Computed values

At the optB88-vdW level, hexagonal strontium platinum silicide (SrPt3Si2) in P6/mmm shows a heat of formation of -0.80 eV atom⁻¹.
According to DD-r²SCANH, trigonal Cs6OPo2 in P-3m1 has a calculated lowest direct bandgap of 3.040 eV.
At the r2SCAN level, trigonal cadmium mercury telluride (Cd7HgTe8) in P3m1 shows a CBM effective mass of 0.08 m_0.
At the HSE06 level, cubic KSbF6 (potassium hexafluoroantimonate) in Fm-3m shows a calculated lowest direct bandgap of 7.896 eV.